Calculated properties

crystal  space group  case  theory  remark  result
VF3  R-3c  -  r2SCAN+rVV10//rev-vdW-DF2  not checked against measurements; open d shells are described poorly without a U  ΔH_f(298 K) from V(s) and F2(g, 1 bar), harmonic approximation -3.306 eV atom⁻¹
reactant complex of the gas-phase abstraction TaH3Cp2 + H → TaH2Cp2 + H2  -  doublet  PBE0-D3(BJ)//ωB97X-D3(BJ)  not checked against measurements; strong spin-orbit coupling is left out  ΔH_298 with respect to the isolated reactants -2.0 kJ mol⁻¹
the aqueous oxidation of the Ge-H bond of GeH2(GeH3)-H (a cluster model of germanium) by HO2⁻  -  3 further explicit waters, etchant at 1 mol/L, one-step oxidation  r2SCAN-D4/SMD//B3LYP-D4  this method missed its lab check; the change with temperature is unreliable; B3LYP-D4 and ωB97M-V disagree, so the saddle may be misplaced; ωB97M-V's barriers for Ge and SiGe are far above those from measured etch rates  log10 of the reaction rate per bond in 1/s from the Eyring equation at 80 °C with 1 M etchant -0.6
one H2O molecule on free-standing monolayer h-BN with a ten-atom hole (two fused rings) whose 8 rim atoms each carry one H  -  the relaxed defect's two sides differ, and one is called the upper, in its physisorption well on the upper side  r2SCAN+rVV10  the molecule can also react with the sheet  longest O-H bond length in the molecule 0.968 Å; maximum atomic displacement Δr_max within the membrane 0.69 Å; total spin magnetic moment 0.00 Bohr magnetons
hydroxylated β-Ga2O3(010) with 5.8 terminal and 5.8 bridging OH/nm²  -  reaction O-GaMe2* + N2O → O-GaMe(OMe)* + N2 (oxidant's insertion; following O-H* + GaMe3 → O-GaMe2* + CH4; the grafted Ga is bonded to one O and one OH of the surface), 1.37 nm² cell  transition-state theory on HSE06-D3(BJ)//r2SCAN+rVV10  not checked against measurements  log10 k (s⁻¹) for barrier crossing from the adsorbed state, 300 °C -7.7; log10 k (s⁻¹) for barrier crossing from the adsorbed state, 400 °C -4.6
rhombohedral Sr3Au2  R-3  r2SCAN structure  LAK + Boltzmann transport with a constant relaxation time  the same calculation in r2SCAN missed its lab check on Hall coefficients for a constant mean free path; the mean Hall coefficient's sign depends on the scattering that is assumed  ordinary low-field Hall coefficient R_H for B ∥ a at 295 K (negative for electrons) -5.62 ×10⁻¹⁰ m³/C; ordinary Hall resistivity per unit field ρ_H/B at 295 K for weak B along c (negative for electron-like conduction) -1.03 ×10⁻¹⁰ m³/C; direction-averaged ordinary low-field Hall coefficient R_H at 295 K (negative for electrons) -4.09 ×10⁻¹⁰ m³/C
hexagonal lanthanum(III) oxide  P-3m1  C_O, in its lowest form at each charge  HSE  the supercell may bias an open shell's anisotropy; not checked against measurements  Fermi level above E_V at which the stable charge state changes between 0 and -1, for a hydrostatic volume change of -1.5% 3.026 eV; Fermi level above E_V at which the stable charge state changes between 0 and -1, for a hydrostatic volume change of +1.5% 3.005 eV; (0/-1) charge transition level above the VBM at -2% biaxial strain in the (001) plane 2.959 eV; (0/-1) charge transition level above the VBM at +2% biaxial strain in the (001) plane 2.950 eV; (0/-1) charge transition level above the VBM at -1% strain under uniaxial stress along [100], most favorable defect orientation 2.986 eV; (0/-1) charge transition level above the VBM at +1% strain under uniaxial stress along [100], most favorable defect orientation 3.011 eV
amorphous mixed oxide of indium, gallium and zinc in the atomic proportions 1:1:4  -  O atom (bonded to 1 In and 3 Zn; 3.12 Å from the defect) at an O vacancy (charge 0; the missing O was bonded to 4 Zn; nearest metals Zn at 1.5 Å, Zn at 1.8 Å, Zn at 1.9 Å, Zn at 2.8 Å and Zn at 3.3 Å)  r²SCAN  such values missed their lab check; a learned potential made the glass; the sign means little, as η is near 1  ¹⁷O quadrupolar coupling constant C_Q -3.99 MHz; asymmetry η_Q of the quadrupole coupling tensor 0.91
amorphous Ga-Zn oxide (Ga:Zn = 2:1)  -  Zn atom (bonded to 4 O; 3.14 Å from the defect) at an O vacancy (charge +2; the missing O was bonded to 1 Ga and 2 Zn; nearest metals Ga at 1.9 Å, Zn at 2.9 Å, Ga at 2.9 Å, Zn at 3.0 Å and Zn at 3.1 Å)  HSE06 on r2SCAN geometries  such values missed their lab check; a learned potential made the glass; the sign means little, as η is near 1  C_Q (e²qQ/h) of ⁶⁷Zn -36.9 MHz
carbon-bridged OSG (SiCOH) with bridging CH2:O = 1:3 (model Si32C16O48H32)  -  one CO molecule  transition-state theory on rev-vdW-DF2 on r2SCAN+rVV10 geometries  not checked against measurements; the glass is a bond-switching model; uncertain by an order of magnitude or more; a real film may be far more permeable; in some cells the top is approximate, as no saddle converged  log10 of the permeability coefficient in mol/(m·s·Pa) at infinite dilution and 25 °C, median over 5 simulation cells -26.6; log10 of the permeability coefficient in mol/(m·s·Pa) at infinite dilution and 200 °C, median over 5 simulation cells -22.3; log10 of the permeability coefficient in mol/(m·s·Pa) at infinite dilution and 400 °C, median over 5 simulation cells -20.0
fluorinated m-HfO2(-111) with 18.3 F/nm²  -  reaction HfBr3* + F* → Hf vacancy + HfFBr3(g) at a top Hf atom (originally bonded to already come out onto the surface, 6.3 Å from its site, and has 6 F), in a rebuilt form of the surface, 1.31 nm² cell  rev-vdW-DF2//r2SCAN+rVV10  not checked against measurements; the surface has many rebuilt forms, and lower ones may exist; the surface is metastable, as it has a lower form  energy required for desorption of the etch product 2.32 eV
nitrided SiO2 on the (11-20) face of 4H-SiC  -  N atom (bonded to 3 Si at 1.76 to 1.79 Å; 1.8 Å from the defect's centre; 0.9 Å into the 4H-SiC from the interface) at a Si dangling bond (backed by two C and one N) (charge 0; spin moment 1 μB; 0.7 Å into the 4H-SiC from the interface) in a stack  HSE06 ΔSCF  atoms' shifts narrowly missed their lab check; one small model of the interface; the mean of any spin-split line  E_B(N 1s) relative to E_VBM(4H-SiC), calibrated to one measured peak 396.04 eV
2×1-reconstructed clean Si(001) surface at −1.5% biaxial in-plane strain  -  reaction Bi (second layer) + Si (top layer) → Bi (top layer) + Si (second layer) (direct exchange between the top two layers; the two bonded atoms swap places directly, with no adatom or vacancy to help), 2.29 nm² cell  RPBE//r2SCAN+rVV10  not checked against measurements  ΔE‡ (from an intermediate) 0.42 eV; reverse barrier 1.73 eV
the gas-phase dissociative ionization e⁻ + H2CS → CH2⁺ + S + 2 e⁻  -  -  CCSD(T)//ωB97X-D3(BJ)  not checked against measurements  thermochemical threshold at 0 K 15.89 eV
H interstitial near the amorphous Al2O3/amorphous InGa3Zn2O8 interface  -  3.0 Å into the amorphous InGa3Zn2O8 from interface 2, bonded to 1 O at charge +1, bonded to 1 Ga + 1 In at charge -1  HSE  one site in one model; this method missed its lab check  isotropic O-17 hyperfine coupling constant of the atom with the largest spin density, charge state 0 -36.4 MHz
gas-phase electron-impact dissociative ionization SbCl2Br + e⁻ → Br⁺ + SbCl2 + 2e⁻  -  -  CCSD(T)//ωB97X-D3(BJ)  not checked against measurements  thermochemical threshold at 0 K 14.44 eV
the gas-phase dissociative ionization e⁻ + GaMe(OH2) → GaMe + H2O⁺ + 2 e⁻  -  -  CCSD(T)//ωB97X-D3(BJ)  not checked against measurements  thermochemical threshold at 0 K 12.72 eV
gaseous WCl4I  -  -  ωB97X-D3(BJ)  -  permanent electric dipole moment (μ) 0.39 D
hydroxyl-terminated α-Al2O3(0001), 15.3 bridging OH per nm²  -  reaction O-H* + O-AlMeCl* → (O)2AlCl* + CH4 (later ligand exchange; following O-H* + AlMe2Cl → O-AlMeCl* + CH4; the grafted Al is bonded to one O and two OH of the surface), 1.37 nm² cell  RPBE//r2SCAN+rVV10  r2SCAN+rVV10 missed its lab check on barriers  activation barrier 0.60 eV; energy barrier of the reverse surface reaction, from adsorbed products 2.23 eV
monoclinic zirconium oxide  -  Os_Zr, net spin 1 μB at charge +3 and 2 μB at charge +2  DD-r2SCAN  such values missed their lab check  emission FWHM at 0 K for electron capture in charge state +3 0.53 eV
a-Ga-Zn-O (cation ratio Ga:Zn = 1:1)  -  O atom (bonded to 2 Ga and 1 Zn; 3.92 Å from the defect) at interstitial H (charge -1; as a hydroxyl; nearest metals Zn at 2.3 Å, Ga at 2.3 Å, Ga at 2.5 Å, Ga at 3.2 Å and Zn at 3.3 Å)  r²SCAN  such values missed their lab check; a learned potential made the glass; it may ionize in a larger cell; metals trap two of the electrons, and in HSE06 such forms are almost never as stable as charge +1; includes a lasting rearrangement of the glass; the sign means little, as η is near 1  ¹⁷O quadrupolar coupling constant C_Q -4.87 MHz; asymmetry η_Q of the quadrupole coupling tensor 0.96
layered hexagonal GaN co-doped with 25 cat% Ca and 12.5 cat% Ta, held flat  -  stress-free, one quasi-random Ga30Ca12Ta6N48 cell  r2SCAN+rVV10  the same calculation in HSE06 missed its lab check  calculated band gap (counting any defect levels) 1.61 eV
tetragonal barium titanium oxide  P4mm  P_Ba  HSE  the perfect host is probably unstable at 0 K; the host's gap is unsure  (+1/+3) charge transition level above the VBM 2.06 eV; (+1/+3) charge transition level below the CBM 1.31 eV
Mn at the Σ3 (111)[1-10] symmetric tilt grain boundary (coherent twin) in fcc Rh  -  substituting for Rh, 5.33 solute atoms per nm²  PBEsol + Landauer transport  the same calculation in r2SCAN missed its lab check on pure metals' clean boundaries; what a magnetic solute adds depends strongly on the functional; may not be converged  spin-up RA product 0.313 fΩ m²; spin-down RA product 0.660 fΩ m²